Calculated properties

tetragonal PdPt₄Ag [P4/mmm, No. 123]; DFT-r2SCAN; mean spins with what they induce (Pd): 0.27 μB
tetragonal Ra₂MnNbO₆ [I4/mmm, No. 139]; r2SCAN+U; mean spins with what they induce (Mn): 4 μB
monoclinic CuSeO₄ [P2₁/m, No. 11]; DFT-r2SCAN; mean spins with what they induce (Cu): 1 μB
InMoO4 [P21/c]; r2SCAN+U; mean spins with what they induce (Mo): 1 μB
Ba2TaVS6 [C2/m]; DFT-r2SCAN; mean spins with what they induce (V): 1.79 μB
tetragonal CaVF₄ [I4₁md, No. 109]; r2SCAN+U; mean spins with what they induce (V): 3 μB
Ba2AgNi3F12 [C2/m]; r2SCAN+U; mean spins with what they induce (Ag): 1 μB
hexagonal CsVI₃ [P6₃/mmc, No. 194]; r2SCAN+U+rVV10; mean spins with what they induce (V): 3 μB
orthorhombic Ba₂MnZrS₅ [Cmc2₁, No. 36]; DFT-r2SCAN; mean spins with what they induce (Mn): 4.91 μB
CuV4O11 [Cm]; DFT-r2SCAN; mean spins with what they induce (Cu): 1 μB
orthorhombic Sr₂Co₂GaC [Immm, No. 71]; DFT-r2SCAN (remark: With all its spins parallel, the crystal lies 78 meV per spin above this order in r2SCAN, which is far less than in the model. So its spins don't follow the model, and none of these values can be relied on); mean spins with what they induce (Co): 0.97 μB
rhombohedral Li₂MgVF₆ [R3, No. 146]; r2SCAN+U; mean spins with what they induce (V): 3 μB